| Formula | Space group | Theory | Result |
|---|---|---|---|
| Ag$_2$Al$_3$C | P-3m1 | DFT (r2SCAN) | magnetic moment per atom 0.00 μB/atom |
| Ag$_2$PbTe$_3$ | P-3m1 | r2SCAN+rVV10 | density ρ 8.23 g cm⁻³; formation energy ΔE$_{cp}$ relative to the most competing phases 79 meV atom⁻¹; atomization energy per atom 2.95 eV atom⁻¹; D(E$_F$) 0.64 per eV per atom |